First-principles data

crystal  system  method  remark  segregation energy relative to a substitutional site in bulk Ag (negative = favorable segregation) [eV]
Ga at the Σ5 (210)[001] symmetric tilt grain boundary in fcc Ag  substituting for Ag 2.5 Å from the boundary plane, one solute atom per 0.75 nm²  r²SCAN  this method missed its lab check  -0.29